| formula | space group | case | method | remark | result |
|---|---|---|---|---|---|
| tetragonal WGeSi | I4mm | - | PBE | - | DOS near E_F (about ±0.2 eV) 0.157 states/eV per atom; average electron speed at the Fermi level 5.010 10⁵ m/s |
| AlGaLa | - | thin film exposing the (100) face, about 13 Å thick (on the ordered crystal's own axes) | PBE | - | DOS near E_F (about ±0.2 eV) 0.956 states/eV per atom |
| hexagonal ordered Ta0.5Nb0.5C | P-6m2 | (11-20) surface plane, 3.7 Å film | PBE | - | DOS near E_F (about ±0.2 eV) 0.307 states/eV per atom |
| hexagonal MoTiN2 | P-6m2 | (11-20) surface plane, 7.2 Å film | PBEsol | - | DOS near E_F (about ±0.2 eV) 0.768 states/eV per atom |
| NaSn2As2 | R-3m | (11-20) surface, 8.1 Å film | r2SCAN+SOC | - | DOS near E_F (about ±0.2 eV) 0.523 states/eV per atom |
| PtNi3 | - | (111) film, about 8 Å thick, with Fe for the outermost Pt | r2SCAN | - | DOS near E_F (about ±0.2 eV) 0.758 states/eV per atom; spin polarization near the Fermi level -59.29 %; maximum site-projected spin moment 3.339 μB |
| monoclinic Ti3CN2 | P2_1/m | (100) surface plane, 15.7 Å film | PBE | - | DOS near E_F (about ±0.2 eV) 0.419 states/eV per atom |
| AuIn4 | Ccce | (110) surface, 8.6 Å film | PBEsol | - | DOS near E_F (about ±0.2 eV) 0.411 states/eV per atom |
| rhombohedral indium(III) telluride (In2Te3) | R-3m | 2D sheet, 2 layers | PBE+D4 | - | DOS near E_F (about ±0.2 eV) 0.370 states/eV per atom |
| orthorhombic VTa4 | Fmmm | (010) surface plane, 4.6 Å film | PBE | - | DOS near E_F (about ±0.2 eV) 1.386 states/eV per atom |
| tetragonal Fe2CaP2 | I4/mmm | (100) surface plane, 5.7 Å film | PBEsol | - | DOS near E_F (about ±0.2 eV) 0.861 states/eV per atom; spin polarization near the Fermi level -31.78 %; maximum site-projected spin moment 0.841 μB |
| tetragonal IrCoSi4 | P4/mmm | - | vdW-DF | - | DOS near E_F (about ±0.2 eV) 0.359 states/eV per atom |
| monoclinic Co4Ir | C2/m | - | PBE | - | DOS near E_F (about ±0.2 eV) 1.435 states/eV per atom; spin polarization near the Fermi level -38.68 %; maximum site-projected spin moment 1.650 μB |
| NiFe3 | - | thin film exposing the (111) face, about 8 Å thick, with Pt for the outermost Fe | PBEsol | - | DOS near E_F (about ±0.2 eV) 0.844 states/eV per atom; spin polarization near the Fermi level -43.23 %; maximum site-projected spin moment 2.713 μB |
| Nb2TaCN2 | I4mm | (110) surface, 8.8 Å film | PBEsol | - | DOS near E_F (about ±0.2 eV) 0.439 states/eV per atom |
| monoclinic Cr3NbC4 | C2/m | (100) surface plane, 14.4 Å film | PBE | - | DOS near E_F (about ±0.2 eV) 0.686 states/eV per atom; spin polarization near the Fermi level 37.68 %; maximum site-projected spin moment 1.861 μB |
| tetragonal Mn2PdAgAs2 | P-4m2 | (001) surface plane, 19.5 Å film | PBEsol | not the ground state | DOS near E_F (about ±0.2 eV) 0.501 states/eV per atom; spin polarization near the Fermi level -18.80 %; maximum site-projected spin moment 3.914 μB |
| orthorhombic ordered Ni2Ge0.5Si0.5 | Pmn2_1 | (100) surface plane, 5.6 Å film | LDA | - | DOS near E_F (about ±0.2 eV) 0.637 states/eV per atom |
| orthorhombic Cu2Y | Imma | (100) surface plane, 4.2 Å film | LDA | - | DOS near E_F (about ±0.2 eV) 0.841 states/eV per atom |
| theta-CuAl2 | - | (101) surface plane, 3.8 Å film | PBE+D4 | - | DOS near E_F (about ±0.2 eV) 0.505 states/eV per atom |
| Heusler SnMnNi2 | - | - | LDA | - | DOS near E_F (about ±0.2 eV) 0.704 states/eV per atom; average electron speed at the Fermi level 4.056 10⁵ m/s; spin polarization near the Fermi level -30.60 %; maximum site-projected spin moment 3.283 μB |
| monoclinic Mo4SSeTe6 | Pm | 2D sheet, 1 layer | PBE+D3(BJ) | - | DOS near E_F (about ±0.2 eV) 0.326 states/eV per atom |
| ordered Mg0.75Cd0.25 | - | thin film exposing the (111) face, about 8 Å thick, with Ag for the outermost Cd | PBEsol | doubtful | DOS near E_F (about ±0.2 eV) 0.569 states/eV per atom |
| iridium oxide (IrO2) | - | thin film exposing the (001) face, about 10 Å thick, with Ge for the outermost Ir | PBE | - | DOS near E_F (about ±0.2 eV) 0.438 states/eV per atom |
| monoclinic ordered FeGe0.5Si0.5 | P2_1 | - | PBE | - | DOS near E_F (about ±0.2 eV) 0.840 states/eV per atom; spin polarization near the Fermi level -66.89 %; maximum site-projected spin moment 1.100 μB |
| rhombohedral NbTiC2 | R-3m | (10-10) surface plane, 3.6 Å film | r2SCAN | - | DOS near E_F (about ±0.2 eV) 0.355 states/eV per atom |
| orthorhombic LiHgTe | Pnma | (100) surface plane, 15.7 Å film | r2SCAN | doubtful: the cells may differ in a second way, such as a distortion that only some of them made, so their differences needn't come from the stated change | DOS near E_F (about ±0.2 eV) 0.225 states/eV per atom |
| monoclinic VTaF | Cm | (010) surface plane, 4.6 Å film | LDA | - | DOS near E_F (about ±0.2 eV) 0.535 states/eV per atom |
| NiO | Fm-3m | - | PBEsol+U | doubtful | DOS near E_F (about ±0.2 eV) 0.808 states/eV per atom; average electron speed at the Fermi level 4.580 10⁵ m/s |
| hexagonal tantalum nitride (TaN) | P-62m | (10-10) surface plane, 7.5 Å film | PBEsol | doubtful: the k-mesh, or the interpolation on it, may be too coarse | DOS near E_F (about ±0.2 eV) 0.386 states/eV per atom |
| Cu3Bi2 | P-3m1 | - | r2SCAN+D3(BJ) | doubtful | DOS near E_F (about ±0.2 eV) 0.381 states/eV per atom |
| Mg2Sn2As3 | R3m | (11-20) surface, 4.1 Å film | PBEsol | doubtful | DOS near E_F (about ±0.2 eV) 0.196 states/eV per atom |